Crystal  System  Theory  Remark  Result
model SiOCH: methylated a-SiO2, 2.8 Si-CH3 nm⁻², 1.4 OH nm⁻²  H2 adsorbed on a full inhibitor layer of (dimethylamino)dimethyl(octyl)silane (bound by SiMe2(nOct)(NMe2) + H* → SiC10H23* + C2H7N; 0.7 per nm²), A = 1.45 nm² per cell  transition-state theory on ωB97M-V//r2SCAN+rVV10  r2SCAN+rVV10 missed its lab check on layers' densities and losses; one patch of a glass that a learned potential made; the slab may have a lower form  log10(k_des/s⁻¹) for molecular desorption at 150 °C 12.8; log10(k_des/s⁻¹) for molecular desorption at 250 °C 12.8; log10(k_des/s⁻¹) for molecular desorption at 350 °C 12.8; log10(k_des/s⁻¹) for molecular desorption at 450 °C 12.8
clean ruthenium (0001) surface  reaction [C4H11O3Si]H* + HfCl4 → [C4H11O3Si]HfCl3* + HCl at a full inhibitor layer of butyltrihydroxysilane (bound by Si(nBu)(OH)3 → SiC4H11O3* + ½ H2; 5.1 per nm²), A = 1.57 nm² per cell  optB88-vdW//r2SCAN+rVV10  not checked against measurements  saddle-point energy relative to the isolated reactants 0.83 eV; reaction barrier from the adsorbed state 1.32 eV; energy change of reaction from isolated reactants to adsorbed products 0.78 eV; reaction energy including product desorption, relative to the separated reactants 0.68 eV
TiN(111), with a full layer of O in the places of the next N, and H on one O in three, carrying the product of O-H* + Ru(tmm)(CO)3 → O-Ru(CO)3(tmm·H)*  reaction Ru(CO)3(tmm·H)* + H2 → RuH(CO)3(tmm·H)* + H* (with that H on an atom that held the fragment), A = 0.93 nm² per cell  rev-vdW-DF2//r2SCAN+rVV10  not checked against measurements; a product has no bond to the surface, and might desorb; other bonds change too; the precursor's own reaction is doubtful; the reference surface relaxed to a lower form  energy change of reaction from isolated reactants to adsorbed products -0.34 eV
amorphous HfO2 with 6.7 OH/nm²  diethylzinc adsorbed on a full inhibitor layer of (dimethylamino)trimethylsilane (bound by SiMe3(NMe2) + H* → SiC3H9* + C2H7N; 2.5 per nm²), less one molecule per cell,, 1.19 nm² slab cell, gas phase at 10 Pa  transition-state theory on HSE06-D3(BJ)//r2SCAN+rVV10  not checked against measurements; one patch of a glass that a learned potential made; with estimated vibrations  log10 θ_mol,eq (fractional, non-reactive) at 250 °C -2.9